Simulation summary

## Ag₃Mg(AsO₄)₂ (P1)
r2SCAN meta-GGA results
average Bader volume of Ag: 19.9 Å3
average Bader volume of Mg: 5.1 Å3
average Bader volume of As: 7.8 Å3
average Bader volume of O: 15.6 Å3

## La-Ag-Ga compound LaAg₃Ga₂ (C2/m)
r2SCAN meta-GGA results
average Bader volume of La: 24.0 Å3
average Bader volume of Ag: 20.3 Å3
average Bader volume of Ga: 19.6 Å3

## CaPtP₂O₇ (Imma)
r2SCAN meta-GGA results
average Bader volume of Ca: 12.5 Å3
average Bader volume of Pt: 17.5 Å3
average Bader volume of P: 2.8 Å3
average Bader volume of O: 14.8 Å3

## Sr-Pd-In compound Sr₂Pd₃In (P6₃/mmc)
r2SCAN meta-GGA results
average Bader volume of Sr: 18.6 Å3
average Bader volume of Pd: 24.0 Å3
average Bader volume of In: 22.2 Å3

## ordered Hg₀.₁₂₅Cd₀.₈₇₅Te (F4̄3m)
r²SCAN+rVV10 results
average Bader volume of Hg: 29.8 Å3
average Bader volume of Cd: 24.6 Å3
average Bader volume of Te: 44.0 Å3

## La-In compound La₅In₃ (I4/mcm)
r2SCAN meta-GGA results
average Bader volume of La: 28.8 Å3
average Bader volume of In: 40.5 Å3

## barium cerium chromium oxide (Ba₂CeCrO₆) (I4/mmm)
r²SCAN+U results
average Bader volume of Ba: 22.2 Å3
average Bader volume of Ce: 14.7 Å3
average Bader volume of Cr: 6.8 Å3
average Bader volume of O: 13.0 Å3

## AgMgPO₄ (P1̄)
r2SCAN meta-GGA results
average Bader volume of Ag: 18.1 Å3
average Bader volume of Mg: 4.8 Å3
average Bader volume of P: 2.7 Å3
average Bader volume of O: 13.9 Å3